Simulation summary

- InGaZnO4 [P2/m], Os on Ga's site, Ga and Zn ordered in rows, charge +2, spin 1/2, about Cs symmetry, nucleus: O with 1 Os at 1.82 Å, 1 Ga at 2.01 Å and 1 Zn at 2.15 Å, 1.82 Å from the atom with the most spin, mean of 2 alike: HSE06 isotropic ¹⁷O hyperfine constant A_iso -9.87 MHz, anisotropic part b of the ¹⁷O hyperfine interaction (A∥ = a_iso + 2b) -19.5 MHz, electric quadrupole interaction constant eQV_zz/h of O-17 6.96 MHz, η_EFG 0.52, site spin magnetisation (Voronoi-cell integration) 0.104 electrons, s-orbital spin population in the atom's PAW sphere 0.002 electrons
- Si(110), with one H on each top Si atom, reaction Si-H* + SiMe3(NMe2) → Si-SiMe3* + HNMe2 (SiMe3(NMe2) = (dimethylamino)trimethylsilane), 1.25 nm² cell, gas at 10 Pa: transition-state theory on optB88-vdW//r2SCAN+rVV10 (remark: r2SCAN+rVV10 missed its lab check on sticking probabilities; a higher saddle may lie on the way; the saddle covers only part of the step) Arrhenius activation energy at 250 °C, relative to the adsorbed state 1.80 eV, log10(k/s⁻¹) from the adsorbed state at 250 °C -7.3, log10 of the back-reaction rate constant in s⁻¹ at 250 °C -1.9, log10 of the fraction of impinging molecules that react at 250 °C -19.3
- amorphous In-Ga-O with In:Ga = 2:1, Ga atom (bonded to 4 O; 3.76 Å from the defect) at interstitial H (charge +1; as a hydroxyl; nearest metals Ga at 2.4 Å, In at 2.7 Å, Ga at 2.8 Å, Ga at 3.0 Å and In at 3.2 Å): LAK on r2SCAN geometries (remark: such values missed their lab check; a learned potential made the glass) NQCC C_Q for Ga-71 16.8 MHz
- In-Ga-Zn oxide (amorphous, 1:3:6 metal atomic ratio), Zn atom (bonded to 4 O at 1.85 to 2.13 Å), pristine structure from quench run 3: r2SCAN (remark: such values missed their lab check; a learned potential made the glass; the sign means little, as η is near 1) ⁶⁷Zn quadrupole coupling C_Q (eQV_zz/h) 30.1 MHz, quadrupolar asymmetry 0.99
- LuPdGa [Pnma], r2SCAN structure, axes b < a < c: LAK average Fermi velocity 5.59 ×10⁵ m/s
- In-Ga-Zn oxide (amorphous, 1:3:2 metal atomic ratio), Zn atom (bonded to 4 O; 3.60 Å from the defect) (the lower in coupling of 2 such) at an O vacancy (charge +2; the missing O was bonded to 2 In and 1 Zn; nearest metals In at 2.2 Å, In at 2.5 Å, Zn at 2.7 Å, Ga at 3.4 Å and Ga at 3.5 Å): LAK on r2SCAN geometries (remark: such values missed their lab check; a learned potential made the glass; includes a lasting rearrangement of the glass) ⁶⁷Zn quadrupole coupling C_Q (eQV_zz/h) 21.0 MHz
- α-cristobalite SiO2(101) with 4.9 NH2 per nm², band of the scissor of NH2 bonded to Si (7 modes per cell) at the reacting site before the step N-H* + HfCl4 → N-HfCl3* + HCl, 1.6 nm² cell: rev-vdW-DF2 (remark: not checked against measurements; one of several forms of this termination) out-of-plane IR intensity per cell 150 km/mol
- the reaction MoCl5* → MoCl4* + Cl* on Si-terminated tetragonal MoSi2(112) precovered with 7.3 H per nm², 1.24 nm² cell: optB88-vdW//rev-vdW-DF2 (remark: the same calculation in rev-vdW-DF2 missed its lab check on clean surfaces' barriers; the surface itself rearranges; the layer rearranges into a higher form than its reference, and a lower one may exist; it binds differently on the clean surface) coverage-induced shift of the transition-state energy from its clean-surface value, both relative to the gas phase 1.59 eV